Computed values

Within HSE06 on r2SCAN geometries, an H atom (of a hydroxyl; nearest O at 0.968 and 2.88 Å; its O has Zn at 2.03 Å (which has 4 O), Zn at 2.05 Å (4 O), In at 2.47 Å (6 O)) at interstitial H (charge +1; as a hydroxyl; nearest metals Zn at 2.5 Å, Zn at 2.5 Å, In at 2.8 Å, Zn at 3.4 Å and In at 3.5 Å) in reduced-density amorphous InGaZnO4 (ρ = 5.53 g cm⁻³) (remark: such values missed their lab check, which had only other elements; a learned potential made the glass) is found to have a ²H C_Q of 0.304 MHz and a quadrupolar asymmetry parameter η_Q of 0.02.
the gas-phase dissociation MoH4 → MoH3 + H was studied in CCSD(T)//ωB97X-D3(BJ) (remark: not checked against measurements), where its 0 K bond dissociation energy equals 2.45 eV.
Within r2SCAN-D4//ωB97X-D3(BJ), the reactant-side complex along the gas-phase reaction path from MoOCl4 + SiF(OH)(OSiH3)2 to MoO(OSiF(OSiH3)2)Cl3 + HCl (singlet; second reactant: a molecular model of a silanol beside a fluoride; surface modeled: silica) (remark: not checked against measurements) is found to have an enthalpy minus the summed enthalpies of the isolated reactants, all at 298 K of -58.7 kJ/mol.
a short-circuited thin-film capacitor of (001)-oriented P4mm BaTiO3 contacted by the SrO planes of two SrRuO3(001) electrodes (17 cation planes thick, ending in TiO2, cubic perovskite SrRuO3 strained to fit the film, abrupt single-domain model, with Hf in place of all the outermost cations at its top interface, at the top electrode) was studied in PBEsol with a finer k-mesh on r2SCAN+rVV10 geometries (remark: the same calculation in r2SCAN+rVV10 missed its lab check; a band edge may be pinned at the Fermi level; includes any change in the interface's bonding), where its change in electron barrier height on polarisation reversal (pointing away from the electrode minus towards it) equals 0.59 eV.
a free-standing (111) film of 5 cation layers cut from monoclinic (P21/c) Hf0.5Zr0.5O2 (Hf and Zr in alternate planes, at +3% biaxial strain, bare) was studied in r2SCAN on r2SCAN+rVV10 geometries (remark: not checked against measurements), where its surface energy (mean of both faces, relative to the equally strained crystal) equals 1.51 J/m², its excess energy over the strain-free bulk monoclinic polymorph (P21/c) equals 536.5 meV per cation, its energy of the bulk counterpart under the same strain above the strain-free bulk P21/c phase equals 47.6 meV per cation and its abs(E_vac(top face) − E_vac(bottom face)) equals 0.02 eV.
Within harmonic transition-state theory on rev-vdW-DF2, the reaction CH3* → CH2* + H* on Ir(111) precovered with 7.8 CH3 per nm² (1.03 nm² cell) (remark: this method missed its lab check on clean surfaces' barriers; the layer rearranges into a higher form than its reference, and a lower one may exist; an adsorbed state may be short-lived) is found to have a log10 of the reverse rate constant in s⁻¹ at 300 °C, per site at unit coverages of 10.4.
Within r2SCAN-D4/SMD//B3LYP-D4 with 12 explicit outer waters, the formation of [Cd(NH2OH)2(H2O)5]²⁺ from [Cd(NH2OH)(H2O)5]²⁺ and NH2OH in water (ligand, in any protonation state: hydroxylamine) (remark: the same calculation in ωB97M-V/SMD missed its lab check; the method's mean absolute error on like measurements is 1.9 log units) is found to have a log stability constant (log₁₀ K) at 25 °C of 0.4.
the reaction NbCl5(PH3)(g) + e⁻ → NbCl4(PH3)⁺(g) + Cl(g) + 2e⁻ was studied in PBE0-D3(BJ)//ωB97X-D3(BJ) (remark: not checked against measurements), where its thermochemical threshold at 0 K equals 10.31 eV.
Within hybrid DFT (HSE06), V5SiB2 T2 phase (r2SCAN structure) is found to have a ⟨v_F⟩ of 4.21 ×10⁵ m/s.
gaseous RuF2(CO)2 (name: dicarbonyldifluororuthenium) was studied in ωB97M-V without VV10//ωB97X-D3(BJ) (remark: not checked against measurements; a ground state's spin is unsure), where its average static electronic dipole polarizability equals 9.08 Å3.
the gas-phase dissociative ionization e⁻ + BaI → Ba⁺ + I + 2 e⁻ was studied in B2GP-PLYP-D3(BJ)//ωB97X-D3(BJ) (remark: not checked against measurements; the neutral has a lower form), where its thermochemical threshold at 0 K equals 8.63 eV.
W on Hf's site in monoclinic HfO2 (P21/c) was studied in r2SCAN with HSE06 band edges (remark: spin-orbit coupling matters here, and is left out; less sure for a partly filled d or f shell; the host's gap may be too narrow), where its (+2/+1) level relative to the valence band maximum equals 2.77 eV, its (+2/+1) level's depth below the conduction band minimum equals 2.92 eV, its (+1/0) level relative to the valence band maximum equals 3.33 eV and its (+1/0) level's depth below the conduction band minimum equals 2.36 eV.
Within LDA on r2SCAN+rVV10 geometries, Sc on the Ga site at the 180° domain boundary on the (10-10) plane in wurtzite GaN (the zigzag inversion boundary IDB*, charge 0, one defect per 99 Å² of wall, wall moving held flat) (remark: not checked against measurements) is found to have an activation energy for the domain wall to step through the defect (easier direction) of 3.233 eV, an E_a for the wall step through the defect, harder direction of 3.380 eV, an overall DW propagation barrier across the defect site (easier direction) of 3.597 eV, a ΔE_barrier for the DW to pass the defect, overall, harder direction of 3.609 eV and an energy barrier for moving the defect-free domain wall over the same wall area of 3.459 eV.
The zinc-hydrogen pair (Zn_{Si}–H_{i}) in Si (silicon) (charge 0, spin 1/2, about C1 symmetry, nucleus: Si with 3 Si at 2.32 to 2.36 Å and 1 Zn at 2.37 Å, 4.0 Å from the atom with the most spin) was studied in PBEsol on HSE06 geometries (remark: probably depends on the cell's size; the isotropic part lacks core polarization), where its Fermi-contact hyperfine coupling a for silicon-29 equals -22.3 MHz and its axial spin-dipolar term b of the ²⁹Si A-tensor (A∥ = a_iso + 2b) equals -11.0 MHz.
A Zn atom (neighbours O at 1.85, 1.86 and 1.92 Å; nearest metal Zn at 3.07 Å; 2.48 Å from the defect) at an O vacancy (charge +1; the missing O was bonded to 1 In and 3 Zn; nearest metals Zn at 1.9 Å, Zn at 2.4 Å, In at 2.4 Å, Zn at 2.5 Å and In at 3.3 Å) in amorphous In-Zn-O with In:Zn = 2:1 was studied in HSE06 on r2SCAN geometries (remark: not checked against measurements; a learned potential made the glass; the isotropic part lacks core polarization; this form is never the stable one in HSE06), where its isotropic HFCC of ⁶⁷Zn equals 26.2 MHz, its principal value of A(⁶⁷Zn) with the smallest magnitude equals 22.0 MHz, its ⁶⁷Zn hyperfine tensor eigenvalue of second-largest magnitude equals 22.6 MHz and its ⁶⁷Zn hyperfine principal value (largest in magnitude) equals 34.1 MHz.
WF6 on an a-Al2O3 surface with an OH density of 7.2 nm⁻² (coverage 0.90 per nm², intact) was studied in r2SCAN+rVV10 (remark: one small patch, and a learned potential made the glass; the surface is metastable, as it has a lower form; a bond of the surface opens), where its min. d(W–O), adsorbate W to surface O equals 2.13 angstrom, its shortest donor-H-to-acceptor distance in O-H···F hydrogen bonds from the surface equals 2.10 angstrom and its largest W-F bond length change upon adsorption equals 0.067 angstrom.
Within HSE06 + Boltzmann transport with a constant mean free path, Sn2Al2Ba3 (Immm) (r2SCAN structure, axes a < b < c) (remark: the same calculation in r2SCAN missed its lab check; the mean Hall coefficient's sign depends on the scattering that is assumed; so anisotropic that a polycrystal's value can lie far from the mean) is found to have a normal Hall coefficient at 295 K (low field along a, negative for n-type conduction) of 9.72 ×10⁻¹⁰ m³/C, an ordinary R_H at 295 K (H ∥ b, low-field limit, negative if electron-like) of -36.9 ×10⁻¹⁰ m³/C, a normal Hall coefficient at 295 K in a weak magnetic field parallel to c (negative for n-type conduction) of -4.14 ×10⁻¹⁰ m³/C and an ordinary Hall coefficient R_0 in the weak-field limit at 295 K, averaged over directions (negative for electron-like carriers) of -10.4 ×10⁻¹⁰ m³/C.
gaseous CF2ClBr⁻ (doublet, anion of: bromochlorodifluoromethane) was studied in ωB97X-D3(BJ), where its Cl–C–F angle equals 108 deg and its F–C–F interatomic angle equals 107 deg.
Within rev-vdW-DF2, CCHO on Mo(111) (remark: this method missed its lab check) is found to have an E_f [CH4(g)/H2O(g)/H2(g) reference] of 1.00 eV.
Within RPBE ΔSCF on r2SCAN+rVV10 geometries, an N atom (bonded to 2 C and Sn; one of 2 alike) of intact adsorbed Sn(NMe2)4 on adsorbate-free Rh(111) (coverage 1.01 per nm²) (remark: its lab check passed, but had no case like this; partly dissociated, with a bond stretched by over 18%; at best metastable, as a reacted form is lower) is found to have a N 1s core-electron binding energy (CEBE) from E_F on a scale anchored to one measured line of 397.19 eV.
Within ωB97M-V//ωB97X-D3(BJ), gaseous MoCl3 (name: molybdenum trichloride) is found to have a Mo(4d) character of the hole left by vertical ionisation of 70 %, a Cl(3p) character of the hole left by vertical ionisation of 28 % and a root-mean-square radius of the orbital emptied on vertical ionisation of 1.6 angstrom.
The reaction O-H* + Ru(tmm)(CO)3 → O-Ru(CO)3(tmm·H)* (Ru(tmm)(CO)3 = tricarbonyl(trimethylenemethane)ruthenium) at a full inhibitor layer of (dimethylamino)trimethylsilane (bound by SiMe3(NMe2) + H* → SiC3H9* + C2H7N; 2.7 per nm²) on Mo native oxide, modeled as a-MoO3 with 4.1 OH/nm² (1.46 nm² cell, gas at 10 Pa) was studied in transition-state theory on optB88-vdW//r2SCAN+rVV10 (remark: not checked against measurements; a higher saddle may lie on the way; a surface atom is drawn up, over an unknown barrier; an unconfirmed saddle; one patch of a glass that a learned potential made; the product can fall back, so it assumes a further step that takes 1 s; with estimated vibrations), where its log₁₀ of the net reaction rate per surface site (s⁻¹) at 150 °C, side reactions ignored equals -12.2, its log₁₀ of the net reaction rate per surface site (s⁻¹) at 250 °C, side reactions ignored equals -12.4 and its log₁₀ of the net reaction rate per surface site (s⁻¹) at 350 °C, side reactions ignored equals -12.6.
Within r2SCAN+rVV10//rev-vdW-DF2, the elementary step CHCHCHCHCH* + O* → CHCHCHCHC* + OH* on Ru(10-11) (remark: not checked against measurements) is found to have a Δ_rE for separately adsorbed species of -0.16 eV.
Within HISS, an O vacancy near the interface of HfO2 on Si(001) (1.1 Å into the amorphous HfO2 from interface 1, the upper (001) face of Si against HfO2, at a site bonded to 2 Hf + 1 Si, Fermi level at the VBM of Si, against O2 molecules) (remark: one site in one model; not checked against measurements) is found to have a ΔE_f, charge state 0 of 5.69 eV.
a TiC(001)/P4mm-KNbO3(001)/TiC(001) capacitor under short-circuit boundary conditions (17 cation planes thick, ending in KO, rock-salt TiC strained to fit the film, abrupt single-domain model) was studied in r2SCAN+rVV10 (remark: not checked against measurements; the electrode is strained by up to 8.1%; carriers spilled into the film in r2SCAN+rVV10, so barriers and fields reflect a pinned band edge, not the interface), where its film-center-to-bulk ratio of out-of-plane polarization equals 48 %.
Si3N4 (silicon nitride) (P63/m) (β-Si3N4-type structure, in compression along [0001], other stresses relaxed) was studied in DFT (r2SCAN) (remark: past the peak, where the crystal may have given way; past the first instability in r2SCAN), where its ΔV/V_0 at a compressive strain of 26% equals -17.1 %.
Within DFT-PBEsol, the band of the Si-O stretch of OH bonded to Si (mixed with the motion of the slab's own bonds; bend of OH bonded to Si; the higher in wavenumber of 2 such; 2 modes per cell) at the reacting site before the step O-H* + O-SiMe2(NMe2)* → (O)2SiMe2* + HNMe2 (earlier: SiMe2(NMe2)2 binds at O-H and loses NMe2 as HNMe2) on SiO2 (amorphous, surface OH: 4.1 nm⁻²) (1.5 nm² cell) (remark: not checked against measurements; one small patch, and a learned potential made the glass) is found to have a surface-normal component of the infrared intensity per cell of 120 km/mol.
the gas-phase ion-pair formation e⁻ + InMeI2 → InI2⁻ + CH3⁺ + e⁻ was studied in CCSD(T)//ωB97X-D3(BJ) (remark: not checked against measurements), where its thermochemical threshold at 0 K equals 9.01 eV.
Within CCSD(T)//ωB97X-D3(BJ), the gas-phase reaction e + ZnH → Zn⁺ + H + 2e (remark: not checked against measurements) is found to have a thermochemical threshold at 0 K of 10.22 eV.
Within DD-PBE0 on HSE06 geometries, the nitrogen-vacancy pair (N_{O}–V_{O}) in ZnO (zinc oxide) (charge +2, spin 1/2, about Cs symmetry, nucleus: Zn with 3 O at 1.95 to 1.97 Å and 1 N at 2.06 Å, 2.06 Å from the atom with the most spin, mean of 2 alike) (remark: the isotropic part lacks core polarization) is found to have an isotropic part of the zinc-67 hyperfine coupling of -7.48 MHz and a b(⁶⁷Zn) (hyperfine convention A∥ = a + 2b) of 7.68 MHz.
NiTaGe (Pnma) (r2SCAN structure, axes b < a < c) was studied in DFT (r2SCAN), where its Sharvin conductance per unit area through the (111) plane equals 0.372 ×10¹⁵ S/m².
Al/Rh-terminated RhAl(110) with adsorbed AlH(CH3)Cl was studied in detailed balance with unit sticking on rev-vdW-DF2 (remark: this method missed its lab check on binding energies), where its desorption rate constant at 200 °C, log10(k/s⁻¹) equals -10.2, its desorption rate constant at 300 °C, log10(k/s⁻¹) equals -5.5 and its desorption rate constant at 400 °C, log10(k/s⁻¹) equals -2.2.